DFT results

orthorhombic platinum monosilicide (Pnma), (100)-oriented surface, film 5.7 angstroms in thickness
functional: DFT (PBE)
surface formation energy: 1.44 J m⁻²

Sc2Ni2Sn (P4/mbm), (100) surface, 7.1 Å film
functional: DFT (PBE)
surface formation energy: 1.41 J m⁻²

rhombohedral Ba2PCl (R-3m), (11-20)-oriented surface, film 6.9 angstroms in thickness
functional: DFT (PBEsol)
surface formation energy: 0.68 J m⁻²

Ta2O5 (Cmmm), (010) surface, 6.6 Å film
functional: vdW-DF-cx
remark: doubtful: it includes the strain energy of another functional's geometry
surface formation energy: 0.99 J m⁻²

rhombohedral RuMo (R-3m), (11-20)-oriented surface, film 8.3 angstroms in thickness
functional: DFT (PBEsol)
remark: doubtful: it includes the strain energy of another functional's geometry
surface formation energy: 2.95 J m⁻²

orthorhombic Ti2N2O (Cmc21), (010)-oriented surface, film 9.0 angstroms in thickness
functional: DFT-LDA
remark: doubtful: it includes the strain energy of another functional's geometry
surface formation energy: 1.57 J m⁻²

hexagonal BaAgBi (P63/mmc), (11-20)-oriented surface, film 7.4 angstroms in thickness
functional: r2SCAN meta-GGA
surface formation energy: 0.68 J m⁻²

monoclinic HfVO4 (P21/c), (001)-oriented surface, film 10.2 angstroms in thickness
functional: r2SCAN meta-GGA
remark: doubtful: it includes the strain energy of another functional's geometry
surface formation energy: 1.09 J m⁻²

wurtzite AlN (P63mc), (10-10) surface, 13.5 Å film
functional: DFT (PBEsol)
surface formation energy: 2.33 J m⁻²

trigonal Pb3SeTe2 (P-3m1), (10-10)-oriented surface, film 11.8 angstroms in thickness
functional: DFT (PBE)
surface formation energy: 0.33 J m⁻²

HfTiN2 (P4/mmm), (110) surface, 6.6 Å film
functional: DFT-LDA
remark: doubtful: it includes the strain energy of another functional's geometry
surface formation energy: 1.74 J m⁻²

Sn2Si3C4Ge (P3m1), (11-20) surface, 5.2 Å film
functional: DFT (PBE)
surface formation energy: 1.11 J m⁻²

hexagonal Li2AuP (P63/mmc), (0001)-oriented surface, film 7.8 angstroms in thickness
functional: PET-OMat-S (machine-learned potential)
surface formation energy: 0.38 J m⁻²

orthorhombic Sc2GaN3 (Immm), (010)-oriented surface, film 4.5 angstroms in thickness
functional: DFT (PBE)
surface formation energy: 0.84 J m⁻²

β-iron monoboride, (010)-oriented surface, film 8.8 angstroms in thickness
functional: DFT (PBE)
surface formation energy: 3.08 J m⁻²

TaAsP (C2/m), (100) surface, 11.9 Å film
functional: DFT (PBEsol)
surface formation energy: 1.82 J m⁻²